At the revPBE level, trigonal MnFeNi (P3m1) shows a DOS within ~0.4 eV of EF of 1.376 states/eV per atom.
According to PBEsol, Sb substituting for Sn in Si4Ge3Sn (P3m1) (1 in 4) has a substitutional energy of 0.37 eV.